Simulation summary

According to HSE06, Si self-diffusion along the Σ9 (114)[1-10] symmetric tilt grain boundary in diamond-cubic Si (q = 0) (remark: not checked against measurements; not relaxed in its magnetic state) has an activation energy difference relative to bulk diffusion, along the easiest direction of -1.67 eV.
At the RPBE level, O diffusion along the Σ5(210)[001] symmetric tilt GB in bcc Mo (remark: the same calculation in r2SCAN missed its lab check; the path in the bulk is nearly flat, and its top is unsure) shows an activation energy difference relative to bulk diffusion, along the easiest direction of 0.63 eV.
According to RPBE, Ir diffusion along the Σ5 (210)[001] symmetric tilt grain boundary in fcc Rh (remark: the same calculation in r2SCAN missed its lab check; may depend on the cell's width) has an activation energy difference relative to bulk diffusion, along the easiest direction of -1.78 eV and a minimum Q_gb plus segregation energy, relative to lattice diffusion of -1.81 eV.
At the r2SCAN level, silver diffusion along the CSL heterointerface of Cu(111) and β-phase Si3N4(0001) (9:1 coincidence cell, rotation angle 0°, Si3N4 strained by -0.3% and -0.3%) (remark: this method missed its lab check; an idealized interface; may depend on the cell's width) shows an activation energy difference relative to bulk diffusion, along the easiest direction of -0.17 eV and a minimum Q_gb plus segregation energy, relative to lattice diffusion of -0.47 eV.